r²SCAN+SOC gives Au4Si4Y3 in Immm, #71 a DOS within ~0.4 eV of EF of 0.330 states/eV per atom. rev-vdW-DF2 gives a sodium-on-titanium substitution (Na_Ti) in α-AuTi (25% Na) a DOS within ~0.4 eV of EF of 1.095 states/eV per atom. PBEsol predicts that MgIn2 in I4/mmm has a DOS within ~0.4 eV of EF of 0.432 states/eV per atom. PBEsol predicts that IrNb6W in Amm2, #38 has a DOS within ~0.4 eV of EF of 0.686 states/eV per atom. r2SCAN predicts that a copper-on-nickel substitution (Cu_Ni) in Co2Fe2Ga2IrNi in P-4m2, #115 (1 in 4) has a DOS within ~0.4 eV of EF of 0.427 states/eV per atom, a spin polarization near the Fermi level of -27.71 % and a maximum site-projected spin moment of 3.114 Bohr magnetons. HSE06 predicts that a nitrogen-on-oxygen substitution (N_O) (next to 2 Ag) in AgBa2O3 in Immm, #71 (1 in 15) (remark: doubtful: the cells may differ in a second way, such as a distortion that only some of them made, so their differences needn't come from the stated change) has a DOS within ~0.4 eV of EF of 0.003 states/eV per atom. MS0 gives AsMo3P2 in R32, #155 a DOS within ~0.4 eV of EF of 0.392 states/eV per atom and a mixing enthalpy with respect to P-6m2 MoP and P-6m2 MoAs of 15.83 meV/atom. HSE06 gives a mercury-on-indium substitution (Hg_In) in InIr4Ti3 in P4/mmm, #123 (1 in 4) a DOS within ~0.4 eV of EF of 0.369 states/eV per atom. PBEsol predicts that a tantalum-on-niobium substitution (Ta_Nb) (site 1 of 2) in C4HfNb3 in Cmmm, #65 (1 in 12) has a DOS within ~0.4 eV of EF of 0.327 states/eV per atom. r2SCAN gives Cu12Pt3Rh in P4/mmm, #123 a DOS within ~0.4 eV of EF of 0.557 states/eV per atom. PBEsol gives W substituting for Nb (next to 2 Au and 12 Nb) in Nb3Au2 in I4/mmm (16.7% W) a DOS within ~0.4 eV of EF of 0.589 states/eV per atom. r2SCAN predicts that a neutral tin-on-rhodium antisite (Sn_Rh) in CaRh3Sn2 in P6mm, #183 (36-atom cell) has a DOS within ~0.4 eV of EF of 0.389 states/eV per atom. mBEEF gives a zirconium-on-strontium substitution (Zr_Sr) (4-fold site) in Mg2Sr3 in P4/mbm, #127 (1 in 18) a DOS within ~0.4 eV of EF of 1.041 states/eV per atom. r²SCAN+rVV10 gives an iodine-on-selenium substitution (I_Se) (site 5 of 5) in Pt3Se5Te3Zr in P3m1, #156 (1 in 15) a DOS within ~0.4 eV of EF of 0.349 states/eV per atom. HISS gives a nickel-on-cobalt substitution (Ni_Co) in L12-ordered CoPt3 (1 in 8) a DOS within ~0.4 eV of EF of 0.484 states/eV per atom, a spin polarization near the Fermi level of -2.19 % and a maximum site-projected spin moment of 2.507 Bohr magnetons. LDA gives a lead-on-titanium substitution (Pb_Ti) in AlNTi2 in P63/mmc, #194 (2.78% Pb) a DOS within ~0.4 eV of EF of 0.444 states/eV per atom.